DFT results

At the r²SCAN level, Nb2Am2O7 (space group Cmc2_1) shows a density of states at the Fermi level with spin-orbit coupling of 0.66 per eV per atom.